First-principles data

Compound & Symmetry & Method & Energy separation between the two highest valence bands [eV] \\
\hline
AgF$_{4}$Rh & Cmmm & r²SCAN & 0.21 \\
CaCl$_{6}$LaTl & P-31c & r2SCAN+rVV10 & 0.32 \\
Fr3Al2H9 & P63/mmc & r²SCAN & 0.00 \\
GeO$_{6}$Te$_{2}$ & C2/c & r²SCAN & 0.32 \\
C$_{16}$H$_{15}$N$_{3}$O$_{5}$ & P-1 & r2SCAN+rVV10 & 0.06 \\
NaSr2AcTe4 & P2/m & r2SCAN+rVV10 & 0.00 \\
germanium diselenide & Ibam & r2SCAN+rVV10 & 0.16 \\
nitronium hexafluoroantimonate & Cmmm & r2SCAN+rVV10 & 0.00 \\
BrI$_{2}$PbTl & Cmcm & r2SCAN+rVV10 & 0.13 \\
zinc bromide & I4$_{1}$/acd & r2SCAN+rVV10 & 0.00 \\
Li$_{3}$Mg$_{2}$PaSe$_{6}$ & C2/m & r²SCAN & 0.04 \\
Nd$_{4}$O$_{14}$TiZr$_{3}$ & R-3m & r²SCAN & 0.05 \\